According to HSE06, Sn substituting for Mg in SrMgCu2Si2 (P-3m1) (1 in 4) has a ΔE_sub of 1.5 eV. At the MACE-MPA-0 (machine-learned potential) level, I substituting for Te (site 2 of 3) in Hg3Zn2Te5 (F222) (1 in 15) shows a ΔE_sub of 0.1 eV.